r2SCAN run on monoclinic BaAl₂ZrO₆ [P2₁/c, monoclinic], +2.4% biaxial (001) strain at constant perpendicular cell length finished: harmonic average of the effective mass of holes over crystal directions = 1.571 m0, ΔE vs. the undeformed cell = 12.99 meV per atom, average in-plane stress (σxx + σyy)/2 (tensile > 0) = 6.501 GPa
r2SCAN run on V3PO7 [R3m], spins parallel finished: magnetic moment = 0.55 μ_B/atom
LDA run on monoclinic SnPtS₂Te₂ [P2/m, monoclinic], -1.2% biaxial strain parallel to (001) finished: cell volume per atom = 23.3 Å3/atom
HSE06 run on Al5P2AsSb2 [Imm2] finished: calculated minimum direct energy gap = 1.515 eV
HSE06 run on cubic Cs₃SO₄H [P-43m, cubic], ε_[111] = +2%, uniaxial finished: electron band mass = 0.54 m0
PBEsol run on Fe7Al [I4/mmm], +3.6% biaxial strain in the (001) plane, other dimensions held finished: magnetic moment = 2.01 μ_B/atom
PBEsol run on NaRuO3 [P21/c] finished: bulk elastic modulus = 36 GPa
PET-OMat-S (machine-learned potential) run on monoclinic Bi₃RuMn₂O₉ [C2/m, monoclinic] finished: lowest zone-centre optic mode frequency (negative when imaginary) = -185.1 cm-1
HSEsol run on trigonal antimony(III) bromide [P-31m, trigonal] finished: calculated minimum direct energy gap = 2.688 eV
PBEsol run on tetragonal HfZr₃O₈ [I-42m, tetragonal], +1.5% biaxial strain parallel to (100) finished: cell volume per atom = 11.3 Å3/atom
PBEsol run on hexagonal TiNi₃Ge₂ [P6₃/mmc, hexagonal], ε_[0001] = -1.6%, uniaxial finished: calculated bandgap = 0.00 eV
HSE06 run on orthorhombic Y₂Al₃ [Cmcm, orthorhombic], constrained to the Y₂Ga₃ lattice finished: calculated bandgap = 0.00 eV
PBEsol+DMFT run on rhombohedral Pb₂TiBiSe₆ [R-3, rhombohedral] finished: maximum long-time d-shell magnetic moment in the paramagnetic phase = 0.060 μB, highest instantaneous on-site magnetic moment of the d electrons = 1.472 μB, quasi-particle mass in units of the bare band mass = 1.006
MACE-MPA-0 (machine-learned potential) run on trigonal Ba₃ScRu₂O₉ [P-3m1, trigonal] finished: bulk elastic modulus = 147 GPa
PBEsol run on Cs2NiBrCl5 [I4mm], +1.2% biaxial strain in the (001) plane (remark: doubtful) finished: harmonic average of the effective mass of holes over crystal directions = 1.522 m0
r2SCAN run on orthorhombic PtCoNiSi₆ [Imm2, orthorhombic] finished: cell volume per atom = 13.7 Å3/atom
PBEsol run on monoclinic Ge₃Si₄C₃ [Cm, monoclinic], +1.5% biaxial strain parallel to (100) finished: cell volume per atom = 14.4 Å3/atom
TM run on In2Sn2O5 [P-3m1] (remark: doubtful: it includes the strain energy of another functional's geometry) finished: formation energy per atom = -1.26 eV atom⁻¹
PET-OMat-S (machine-learned potential) run on Sc3As2Se [P63/mmc], -1.5% uniaxial strain along [0001] finished: ΔE vs. the undeformed cell = 1.643 meV per atom, uniaxial stress (tension positive) = -1.687 GPa
HSE06 run on monoclinic Ag₈Al₃Ga₃ [Pm, monoclinic], Pm configuration, 29% heteroatomic pairs (remark: doubtful: it includes the strain energy of another functional's geometry) finished: formation energy per atom = -0.02 eV atom⁻¹
r2SCAN+rVV10 run on Sn3TiSSe7 [Cm] finished: cell volume per atom = 25.2 Å3/atom
B3PW91 run on trigonal Cd₂PbS₃ [P-3m1, trigonal] finished: calculated bandgap = 1.69 eV
RPA@r2SCAN run on orthorhombic CoNiAl₂ [Pmma, orthorhombic] finished: formation energy per atom = -0.54 eV atom⁻¹
PBEsol run on rhombohedral Ru₂CoNi₂Al₃ [R3m, rhombohedral], ε_[1-100] = +2%, uniaxial finished: magnetic moment = 0.31 μ_B/atom